ordered LiTa<sub>0.5</sub>Nb<sub>0.5</sub>O<sub>2</sub> (P-6m2) was studied in r²SCAN, where its u<sub>rms</sub> of Li along c at 298 K equals 0.099 Å, its rms thermal displacement of Li atoms normal to the c axis at 298 K equals 0.118 Å, its u<sub>rms</sub> of Ta along c at 298 K equals 0.047 Å, its rms thermal displacement of Ta atoms normal to the c axis at 298 K equals 0.041 Å, its u<sub>rms</sub> of Nb along c at 298 K equals 0.049 Å and its rms thermal displacement of Nb atoms normal to the c axis at 298 K equals 0.043 Å. Holes in wurtz-kesterite Li<sub>2</sub>ZnSnS<sub>4</sub> was studied in r²SCAN + SOC, where its (S²σ/τ)_max at room temperature subject to abs(S) ≥ 100 μV/K equals 11 ×10¹⁰ W/(m K² s). Within r²SCAN, ordered AgCd<sub>0.5</sub>Zn<sub>1.5</sub>GaS<sub>4</sub> (P1) is found to have a hole effective mass in the Fröhlich model of 1.1 mₑ and an electron effective mass in the Fröhlich model of 0.19 mₑ. Ti2KF7 (P2/m, no. 10) was studied in r²SCAN+U (remark: has imaginary modes), where its phonon ω<sub>min</sub> (imaginary modes negative) equals -158 cm-1, its high-frequency edge of the phonon DOS equals 652 cm-1 and its highest long-wavelength LO phonon frequency ω<sub>LO</sub> equals 652 cm-1. CaAg<sub>2</sub>GeS<sub>4</sub> (I222) was studied in r²SCAN (remark: signs depend on the cell's orientation), where its lattice contribution to the linear electro-optic coefficient r<sub>63</sub> equals 2.33 pm/V, its lattice contribution to the linear electro-optic coefficient r<sub>41</sub> equals 1.89 pm/V and its lattice contribution to the linear electro-optic coefficient r<sub>52</sub> equals 1.05 pm/V. KYTe<sub>2</sub> (R-3m) (300 K) was studied in r²SCAN+rVV10, where its κ<sub>L</sub> equals 3.6 W m⁻¹ K⁻¹, its k<sub>L</sub> (no isotope scattering) equals 3.7 W m⁻¹ K⁻¹, its phonon thermal conductivity κ<sub>ph</sub> in grains of size 100 nm equals 2.9 W m⁻¹ K⁻¹, its phonon thermal diffusivity equals 3.1 mm²/s, its ρc_v equals 1.16 MJ/(m³ K) and its heat-capacity-weighted relative anharmonic linewidth (% of phonon frequency) equals 1.3. BaBi2O4 (C2/m) was studied in r²SCAN+rVV10, where its Ba a-axis RMS displacement at 298 K equals 0.118 Å, its r.m.s. amplitude of vibration of barium parallel to the b axis at 298 K equals 0.090 Å, its u<sub>rms</sub> of Ba along c at 298 K equals 0.115 Å, its Bi a-axis RMS displacement at 298 K equals 0.101 Å, its r.m.s. amplitude of vibration of bismuth parallel to the b axis at 298 K equals 0.096 Å and its u<sub>rms</sub> of Bi along c at 298 K equals 0.104 Å. Holes in scheelite-type silver(I) perrhenate was studied in HSE06 + SOC, where its Seebeck coefficient S at room temperature and doping concentration 1e+18 cm⁻³ equals 786 μV/K, its Seebeck coefficient S at room temperature and doping concentration 1e+19 cm⁻³ equals 588 μV/K, its Seebeck coefficient S at room temperature and doping concentration 1e+20 cm⁻³ equals 389 μV/K and its Seebeck coefficient S at room temperature and doping concentration 1e+21 cm⁻³ equals 192 μV/K. TlIn3S5 (C2/m) was studied in r²SCAN, where its phonon free energy at 50 K equals 30 meV atom⁻¹, its phonon free energy at 100 K equals 24 meV atom⁻¹, its phonon free energy at 200 K equals 1 meV atom⁻¹, its phonon free energy at 298 K equals -33 meV atom⁻¹, its phonon free energy at 600 K equals -178 meV atom⁻¹ and its phonon free energy at 1000 K equals -431 meV atom⁻¹. Mg<sub>2</sub>Si<sub>5</sub>N<sub>8</sub> (Cc) was studied in r²SCAN, where its one-dimensional r.m.s. amplitude of vibration of magnesium atoms at 0 K equals 0.056 Å, its one-dimensional r.m.s. amplitude of vibration of silicon atoms at 0 K equals 0.039 Å and its one-dimensional r.m.s. amplitude of vibration of nitrogen atoms at 0 K equals 0.051 Å. Holes in K<sub>2</sub>TiS<sub>3</sub> (C2/c) was studied in HSE06 + SOC, where its Seebeck coefficient S at room temperature and doping concentration 1e+18 cm⁻³ equals 594 μV/K, its Seebeck coefficient S at room temperature and doping concentration 1e+19 cm⁻³ equals 396 μV/K, its Seebeck coefficient S at room temperature and doping concentration 1e+20 cm⁻³ equals 203 μV/K and its Seebeck coefficient S at room temperature and doping concentration 1e+21 cm⁻³ equals 47 μV/K. Within r²SCAN, Ti3VC4 (Cmmm) (remark: without LO-TO splitting) is found to have a highest phonon wavenumber at q = 0 (without LO–TO splitting) of 766 cm-1. Ca<sub>3</sub>Si<sub>2</sub>P<sub>4</sub> (P2<sub>1</sub>/c) (300 K) was studied in r²SCAN, where its lattice thermal conductivity κ<sub>L</sub> of an individual 100 nm crystallite along the a axis equals 3.8 W m⁻¹ K⁻¹, its b-axis lattice thermal conductivity of a single 100 nm grain equals 3.3 W m⁻¹ K⁻¹ and its κ<sub>L</sub> along c in a single 100 nm grain equals 4.4 W m⁻¹ K⁻¹. La<sub>3</sub>AuSiS<sub>7</sub> (P6<sub>3</sub>) was studied in HSE06, where its high-frequency relative permittivity equals 6.40, its optical index n equals 2.53, its optical anisotropy Δn equals 0.023, its R (below E<sub>g</sub>) equals 0.188 and its electronic polarisability equals 42.6 Å³ per formula unit. indium(II) oxide (I4/mmm) was studied in HSE06 + SOC, where its Seebeck coefficient α at 900 K without doping equals -346 μV/K. Within r²SCAN, AgSe<sub>2</sub> (Pnnm) is found to have a SC gap of 0.16 meV, a superconducting gap spread of 66 %, a superconducting London penetration depth of 54 nm, a coherence length in the superconducting state of 540 nm, an electronic specific heat coefficient γ including electron-phonon enhancement of 4.9 mJ/(K² mol of formula units) and a D(E<sub>F</sub>) including both spins of 0.45 per eV per atom. trititanium pentaoxide (C2/m) was studied in r²SCAN+U, where its phonon free energy at 50 K equals 70 meV atom⁻¹, its phonon free energy at 100 K equals 69 meV atom⁻¹, its phonon free energy at 200 K equals 62 meV atom⁻¹, its phonon free energy at 298 K equals 48 meV atom⁻¹, its phonon free energy at 600 K equals -30 meV atom⁻¹ and its phonon free energy at 1000 K equals -189 meV atom⁻¹. Within r²SCAN, ZrSnO<sub>4</sub> (Cmmm) (600 K) is found to have a κ<sub>L</sub> of 13 W m⁻¹ K⁻¹, a k<sub>L</sub> (no isotope scattering) of 14 W m⁻¹ K⁻¹, a phonon thermal conductivity κ<sub>ph</sub> in grains of size 100 nm of 9.4 W m⁻¹ K⁻¹, a phonon thermal diffusivity of 4.4 mm²/s, a ρc_v of 3.06 MJ/(m³ K) and a heat-capacity-weighted relative anharmonic linewidth (% of phonon frequency) of 3.0. Within r²SCAN, Sr4NF5 (Immm) (at 300 K) is found to have a κ<sub>L</sub> of 3.3 W m⁻¹ K⁻¹, a k<sub>L</sub> (no isotope scattering) of 3.3 W m⁻¹ K⁻¹, a phonon thermal conductivity κ<sub>ph</sub> in grains of size 100 nm of 2.5 W m⁻¹ K⁻¹, a phonon thermal diffusivity of 1.6 mm²/s, a ρc_v of 2.06 MJ/(m³ K) and a heat-capacity-weighted relative anharmonic linewidth (% of phonon frequency) of 3.2. Ti(PO<sub>4</sub>)F (C2/c) (600 K) was studied in r²SCAN, where its κ-weighted median phonon group velocity for transport along the least conductive direction equals 1.9 km s⁻¹ and its κ-weighted median phonon lifetime for transport along the least conductive direction equals 1.5 ps. Within r²SCAN, AgCrZrS<sub>4</sub> (P2/m) (300 K) is found to have a κ-weighted median phonon group velocity for transport along the least conductive direction of 1.2 km s⁻¹ and a κ-weighted median phonon lifetime for transport along the least conductive direction of 1.7 ps. Within r²SCAN+rVV10, W3MoTe6Se2 (P-6m2) (at 600 K) is found to have a κ<sub>L</sub> of 11 W m⁻¹ K⁻¹, a k<sub>L</sub> (no isotope scattering) of 11 W m⁻¹ K⁻¹, a phonon thermal conductivity κ<sub>ph</sub> in grains of size 100 nm of 6.1 W m⁻¹ K⁻¹, a phonon thermal diffusivity of 6.4 mm²/s, a ρc_v of 1.68 MJ/(m³ K) and a heat-capacity-weighted relative anharmonic linewidth (% of phonon frequency) of 0.75. Within r²SCAN, U<sub>2</sub>Co<sub>3</sub>Ge (P6<sub>3</sub>/mmc) is found to have a uranium phonon band centre of 101 cm-1, a cobalt phonon band centre of 188 cm-1 and a germanium phonon band centre of 207 cm-1. Cd4ZnSe5 (R3m) was studied in r²SCAN and r²SCAN+rVV10 (remark: signs depend on the cell's orientation), where its electronic contribution to the Pockels coefficient r<sub>33</sub> equals -4.00 pm/V, its electronic contribution to the Pockels coefficient r<sub>22</sub> equals 2.27 pm/V, its electronic contribution to the Pockels coefficient r<sub>51</sub> equals 1.44 pm/V and its electronic contribution to the Pockels coefficient r<sub>13</sub> equals 1.45 pm/V.